bare Ru(0001) versus hydroxylated monoclinic ZrO₂(1̄11), with 4.5 bridging OH per nm², initial uptake of bis(2,4-dimethylpentadienyl)ruthenium with no inhibitor, precursor at 10 Pa by transition-state theory on optB88-vdW//r2SCAN+rVV10 (no better than guessing on published processes) (remark: r2SCAN+rVV10 missed its lab check on sticking probabilities; first steps on ideal surfaces, not a film's selectivity; this approach missed its lab check on selectivity; uptake on Ru(0001) may be too high; uptake on ZrO2 may be too high) → log10(R_Ru(0001)/R_ZrO₂) for uptake at 150 °C 7.3, log10(R_Ru(0001)/R_ZrO₂) for uptake at 250 °C 6.9, log10(R_Ru(0001)/R_ZrO₂) for uptake at 350 °C 6.7